Calculated properties

Task: estimate the DFT (r2SCAN) result for the (0001) surface of Ti5Al2C3 (R-3m) (remark: on the Al side of (0001), next to Al).
Answer: energy of H2O's fragments side by side in r2SCAN -1.40 eV

Q: What does DFT (r2SCAN) give for the dititanium carbide(100) surface (Fd-3m, #227) (remark: on (100), O next to Ti, H to C)?
A: The energy of H2O's fragments side by side in r2SCAN is -2.09 eV.

Task: estimate the DFT (r2SCAN) result for the ZrTa2B4(112) surface (Immm, #71) (remark: on (112), O next to Ta, H to B, Ta and Zr).
Answer: energy of H2O's fragments side by side in r2SCAN -2.11 eV

Task: estimate the DFT (r2SCAN) result for the LaNi2In(001) surface (Pmma, #51) (remark: on (001), next to In and La).
Answer: energy of H2O's fragments side by side in r2SCAN -1.27 eV

Q: What does DFT (r2SCAN) give for the TiTaRu2(110) surface (Fm-3m, #225) (remark: on (110), O next to Ti, H to Ru and Ta)?
A: The energy of H2O's fragments side by side in r2SCAN is -1.98 eV.

Q: What does DFT (r2SCAN) give for the LiMnZn6(112) surface (P4/mmm, #123) (remark: on (112), next to Li and Zn)?
A: The energy of H2O's fragments side by side in r2SCAN is -0.90 eV.

Q: What does DFT (r2SCAN) give for the MnZn2(116) surface (I41/amd, #141) (remark: on (116), next to Mn and Zn)?
A: The energy of H2O's fragments side by side in r2SCAN is -1.03 eV.

Q: What does DFT (r2SCAN) give for the Ca3Au4Ga4(011) surface (Immm, #71) (remark: on (011), O next to Ca, H to Ca and Ga)?
A: The energy of H2O's fragments side by side in r2SCAN is -1.87 eV.

Task: estimate the DFT (r2SCAN) result for the Zr4PtGa(211) surface (I422, #97) (remark: on the ZrPt side of (211), O next to Zr, H to Pt and Zr).
Answer: energy of H2O's fragments side by side in r2SCAN -3.20 eV

Task: estimate the DFT (r2SCAN) result for the Hf5NiSn3(10-10) surface (P63/mcm, #193) (remark: on (10−10), next to Hf).
Answer: energy of H2O's fragments side by side in r2SCAN -3.27 eV

Task: estimate the DFT (r2SCAN) result for the Mn3CoB4(012) surface (Pm, #6) (remark: on the MnB side of (012), O next to Mn, H to B).
Answer: energy of H2O's fragments side by side in r2SCAN -0.29 eV

Q: What does DFT (r2SCAN) give for the Sc2Co3Ru(10-10) surface (P63/mmc, #194) (remark: on (10−10), next to Co and Sc)?
A: The energy of H2O's fragments side by side in r2SCAN is -3.10 eV.

Task: estimate the DFT (r2SCAN) result for the GdIn(110) surface (P4/mmm, #123) (remark: on (110), nearest to Gd).
Answer: energy of H2O's fragments side by side in r2SCAN -1.82 eV

Q: What does DFT (r2SCAN) give for the PdTl2(110) surface (I4/mcm, #140) (remark: on the first side of (110), O next to Tl, H to Pd)?
A: The energy of H2O's fragments side by side in r2SCAN is 0.29 eV.

Task: estimate the DFT (r2SCAN) result for the FeCo3B4(012) surface (Pm, #6) (remark: on the FeCoB2 side of (012), O next to Fe, H to B and Co).
Answer: energy of H2O's fragments side by side in r2SCAN -0.05 eV

Task: estimate the DFT (r2SCAN) result for the Ti2TaTl(001) surface (P4/mmm, #123) (remark: on the Ti side of (001), O next to Ti, H to Ta and Ti).
Answer: energy of H2O's fragments side by side in r2SCAN -2.92 eV

Q: What does DFT (r2SCAN) give for the MnSc2Se4(310) surface (Fd-3m, #227) (remark: on (310), O next to Sc, H to Se)?
A: The energy of H2O's fragments side by side in r2SCAN is -1.48 eV.

Q: What does DFT (r2SCAN) give for the BaCu2Sb2(116) surface (I4/mmm, #139) (remark: on (116), O next to Ba and Cu, H to Ba, Cu and Sb)?
A: The energy of H2O's fragments side by side in r2SCAN is -0.54 eV.

Q: What does DFT (r2SCAN) give for the Fe2Co3(105) surface (I4/mmm, #139) (remark: on (105), nearest to Co and Fe)?
A: The energy of H2O's fragments side by side in r2SCAN is -1.64 eV.

Q: What does DFT (r2SCAN) give for the (0001) surface of Hf2InC MAX phase (P63/mmc) (remark: on the Hf side of (0001), next to Hf)?
A: The energy of H2O's fragments side by side in r2SCAN is -3.80 eV.

Q: What does DFT (r2SCAN) give for the (115) surface of Ni15Zn4Al (P4/mmm) (remark: on (115), O next to Al and Ni, H to Ni)?
A: The energy of H2O's fragments side by side in r2SCAN is -1.61 eV.

Q: What does DFT (r2SCAN) give for the C15 MgCu2(111) surface (remark: on the Mg side of (111), next to Cu and Mg)?
A: The energy of H2O's fragments side by side in r2SCAN is -1.78 eV.

Q: What does DFT (r2SCAN) give for the L12 TiPt3(111) surface (Pm-3m, #221) (remark: on (111), O next to Ti, H to Pt)?
A: The energy of H2O's fragments side by side in r2SCAN is -1.36 eV.

Task: estimate the DFT (r2SCAN) result for the Ti3ZnN(130) surface (Cmcm, #63) (remark: on (130), next to Ti).
Answer: energy of H2O's fragments side by side in r2SCAN -3.18 eV